First-principles data

ZnO in Pnma by r²SCAN + SOC → valence-band spin splitting 0.00 meV, linear spin-splitting coefficient for holes 0.00 eV Å, spin-orbit-induced spin splitting in the conduction band 0.00 meV, coefficient α of the linear-in-k spin splitting in the conduction band 0.00 eV Å